First-principles data

Q: What does r2SCAN meta-GGA give for SiO$_2$ [I$\bar{4}$]?
A: The effective mass of conduction electrons within the a–b plane is 0.58 m_0 and the electron effective mass along c is 0.57 m_0.
Measurements on SiO2 (amorphous) find an electron mass of 0.5 m_e (film, tunnelling effective mass, thermally grown thin oxide, Fowler-Nordheim tunnelling).

Q: What does HSE06 hybrid DFT give for La4AsNSe2 [P2/m]?
A: The calculated bandgap energy is 0.00 eV.

Task: estimate the r2SCAN meta-GGA result for MnAl$_3$ intermetallic [I4/mmm].
Answer: mean Bader charge on manganese atoms -0.80 e and mean Bader charge on aluminum atoms 0.27 e

Q: What does r2SCAN+rVV10 give for C$_{13}$H$_{11}$CuN$_3$O$_6$ [P$\bar{1}$]?
A: The conduction-band effective mass at 23° from [11$\bar{1}$] is 36 m_0.

Q: What does r2SCAN shifted to the HSE06 gap give for the yttrium zirconium oxide YZr$_9$O$_{20}$ [P1]?
A: The refractive index extrapolated to infinite wavelength is 2.20, the high-frequency dielectric constant is 4.86, the RI at 589 nm is 2.38, the birefringence in the long-wavelength limit is 0.086, the 589 nm birefringence is 0.307 and the direct absorption onset at α = 1 μm⁻¹ is 2.21 eV.

Q: What does r2SCAN+U give for FeBrO$_2$ [P2/c]?
A: The average volume per atom is 13.3 Å^3/atom.

Task: estimate the r2SCAN meta-GGA result for Ca$_3$B$_2$N$_4$ [Immm].
Answer: E_above_hull 93 meV atom⁻¹, cohesive energy of the solid 5.47 eV per atom and mass per unit volume 2.69 g/cm^3
Experiment gives Ca3B2N4 (β, cubic, Im-3m) a density of 2.511 g/cm³ (calculated from X-ray cell).

Task: estimate the r2SCAN+U+rVV10 result for 1T-VCl$_2$.
Answer: magnitude of the Cl quadrupole coupling constant 4.03 MHz and highest ν$_{NQR}$(Cl) 2.04 MHz